Q: What does HSEsol give for Cd2Zn3S4Se (R3m, #160)?
A: The theoretical min. direct gap is 1.735 eV.

Task: estimate the r2SCAN result for GeTiO4 (P2_1/c, #14).
Answer: theoretical min. direct gap 1.952 eV